Simulation summary

Within mBEEF, tetragonal GaPd5Mg [P4/mmm] is found to have a density of states within about 0.4 eV of the Fermi level of 0.686 states/eV per atom. monoclinic Sn3Si3C4Ge2 [Cm] was studied in WC, where its density of states within about 0.4 eV of the Fermi level equals 0.137 states/eV per atom. A neutral nickel monovacancy (V_Ni) in tetragonal Ni2Cr [I4/mmm] (supercell of 27 atoms) was studied in DFT-r2SCAN, where its density of states within about 0.4 eV of the Fermi level equals 1.103 states/eV per atom. Within mBEEF, Bi substituting for Se (site 3 of 5) in NbMo3S3Se5 [Cm] (1 in 10) is found to have a density of states within about 0.4 eV of the Fermi level of 0.432 states/eV per atom. Within DFT-HSE06, neutral ruthenium on the rhodium site (Ru_Rh) (next to 2 Pt, 6 Rh and 4 Ru) in monoclinic PtRh4Ru5 [Pm] (supercell of 40 atoms) is found to have a density of states within about 0.4 eV of the Fermi level of 0.887 states/eV per atom. Within DFT (LDA), a neutral barium monovacancy (V_Ba) in tetragonal Ru2BaBP [I4mm] (supercell of 25 atoms) (remark: doubtful: the average over energy may be far from the value at the Fermi level itself, and can even change the other way) is found to have a density of states within about 0.4 eV of the Fermi level of 0.467 states/eV per atom. Neutral interstitial oxygen (O_i) in tetragonal NiMgCaGe2 [I-4m2] (supercell of 25 atoms) was studied in DFT-r2SCAN, where its density of states within about 0.4 eV of the Fermi level equals 0.416 states/eV per atom. Within r2SCAN+SOC, neutral yttrium on the scandium site (Y_Sc) in rhombohedral Sc2Y3 [R-3m] (supercell of 35 atoms) is found to have a density of states within about 0.4 eV of the Fermi level of 1.612 states/eV per atom. Within DFT-r2SCAN, neutral iron on the iridium site (Fe_Ir) in tetragonal IrFe7 [I4/mmm] (supercell of 32 atoms) is found to have a density of states within about 0.4 eV of the Fermi level of 0.693 states/eV per atom, a spin polarisation near the Fermi level of -54.63 %, a net spin moment of the cell of 81.39 μB and a largest spin moment on one atom of 2.871 μB. Within DFT-HSE06, Ta2Nb4MoC7 [R-3m] is found to have a density of states within about 0.4 eV of the Fermi level of 0.305 states/eV per atom. orthorhombic Zn3Ir3Mg2 [Amm2] was studied in DFT-HSE06, where its density of states within about 0.4 eV of the Fermi level equals 0.329 states/eV per atom. Neutral cobalt on the vanadium site (Co_V) (next to 8 Co and 4 V) in orthorhombic Co5V3 [Cmmm] (supercell of 32 atoms) was studied in DFT-PBEsol, where its density of states within about 0.4 eV of the Fermi level equals 1.106 states/eV per atom, its spin polarisation near the Fermi level equals 0.35 % and its largest spin moment on one atom equals 0.059 μB. Within DFT-r2SCAN, a hafnium substitutional on titanium (Hf_Ti) in tetragonal Ta2TiSb [P42/mmc] (1-in-8 replacement) is found to have a density of states within about 0.4 eV of the Fermi level of 0.938 states/eV per atom. Within DFT-HSE06, Pd substituting for Ni in NiAu3 [C2/m] (1 in 8) is found to have a density of states within about 0.4 eV of the Fermi level of 0.304 states/eV per atom. P substituting for N in Zr6N [C2/m] (1 in 4) was studied in optPBE-vdW, where its density of states within about 0.4 eV of the Fermi level equals 0.994 states/eV per atom. Within DFT-PBEsol, a neutral nickel monovacancy (V_Ni) (next to 6 Fe and 6 Ni) in rhombohedral Ni4PtFe3 [R-3m] (supercell of 32 atoms) is found to have a density of states within about 0.4 eV of the Fermi level of 1.083 states/eV per atom, a spin polarisation near the Fermi level of -50.38 % and a largest spin moment on one atom of 2.654 μB. A manganese substitutional on nickel (Mn_Ni) in tetragonal Ni2ZrHfGe4 [P4mm] (1-in-8 replacement) was studied in DFT (LDA), where its density of states within about 0.4 eV of the Fermi level equals 0.614 states/eV per atom. A neutral Pt vacancy (next to 5 Al and 3 Ni) in Pt2NiAl3 [R3m] (24-atom cell) was studied in r2SCAN+SOC, where its density of states within about 0.4 eV of the Fermi level equals 0.516 states/eV per atom. Cu3SbSe4 [P-43m] was studied in DFT-PBEsol, where its density of states within about 0.4 eV of the Fermi level equals 0.445 states/eV per atom. Neutral rhodium on the niobium site (Rh_Nb) (8-fold site) in tetragonal RhWNb6 [I4/mmm] (supercell of 32 atoms) was studied in r2SCAN+SOC, where its density of states within about 0.4 eV of the Fermi level equals 0.762 states/eV per atom. Within r2SCAN+SOC, a chlorine substitutional on carbon (Cl_C) (site 3 of 3) in monoclinic Nb2Ta4C5 [C2/m] (with 20% chlorine) is found to have a density of states within about 0.4 eV of the Fermi level of 0.415 states/eV per atom. Within DFT-HSE06, a neutral Y-on-Rh antisite in Y5Rh2Pt [Fmmm] (32-atom cell) is found to have a density of states within about 0.4 eV of the Fermi level of 0.765 states/eV per atom. Within DFT-r2SCAN, hexagonal Ta5C2N3 [P-6m2] is found to have a density of states within about 0.4 eV of the Fermi level of 0.427 states/eV per atom. tetragonal Ga4CuRh3La2 [P-4m2] was studied in SOGGA, where its density of states within about 0.4 eV of the Fermi level equals 0.694 states/eV per atom.